Compound, Space group, Case, Method, Result
MoPt, Pmma, at 600 K, DFT (r2SCAN), "median vg (heat carriers, lowest-κ direction) 1.7 km/s; median lifetime of phonons carrying heat along the worst-conducting direction 7.2 ps"
CrPd2O6, "P-1, no. 2", calculated at 600 K, r²SCAN+rVV10, "median vg (heat carriers, highest-κ direction) 3.9 km/s; median relaxation time of heat-carrying phonons along the highest-κ direction 3.1 ps"
Pr2Te4O11, "C2/c, no. 15", calculated at 600 K, DFT (r2SCAN), "median vg (heat carriers, lowest-κ direction) 1.4 km/s; median lifetime of phonons carrying heat along the worst-conducting direction 5.8 ps"
WV3Se8, "Cm, no. 8", calculated at 300 K, r²SCAN+rVV10, "median vg (heat carriers, lowest-κ direction) 1.3 km/s; median lifetime of phonons carrying heat along the worst-conducting direction 74 ps"
RhPdBaO6, "P312, no. 149", calculated at 300 K, DFT (r2SCAN), "median vg (heat carriers, lowest-κ direction) 1.7 km/s; median lifetime of phonons carrying heat along the worst-conducting direction 11 ps"
TbAsSe, Pnma, at 600 K, DFT (r2SCAN), "median vg (heat carriers, lowest-κ direction) 1.6 km/s; median lifetime of phonons carrying heat along the worst-conducting direction 5.5 ps"
MnPS3, C2/m, at 300 K, r²SCAN+rVV10, "median vg (heat carriers, lowest-κ direction) 2.1 km/s; median lifetime of phonons carrying heat along the worst-conducting direction 57 ps"
ordered SnSe1.5S0.5, "Pm, no. 6", calculated at 600 K, r²SCAN+rVV10, "median vg (heat carriers, highest-κ direction) 2.2 km/s; median relaxation time of heat-carrying phonons along the highest-κ direction 5.3 ps"
ordered W0.75Mo0.25Se2, "P-6m2, no. 187", calculated at 300 K, r²SCAN+rVV10, "median vg (heat carriers, lowest-κ direction) 1.3 km/s; median lifetime of phonons carrying heat along the worst-conducting direction 220 ps"
AlLaBa2S5, "Cmc21, no. 36", calculated at 300 K, r²SCAN+rVV10, "median vg (heat carriers, lowest-κ direction) 1.7 km/s; median lifetime of phonons carrying heat along the worst-conducting direction 22 ps"
MoVSrO6, "P1, no. 1", calculated at 600 K, r²SCAN+U, "median vg (heat carriers, highest-κ direction) 2.3 km/s; median relaxation time of heat-carrying phonons along the highest-κ direction 2.5 ps"
AlKSiS4, "I-4, no. 82", calculated at 300 K, r²SCAN+rVV10, "median vg (heat carriers, lowest-κ direction) 1.6 km/s; median lifetime of phonons carrying heat along the worst-conducting direction 1.1 ps"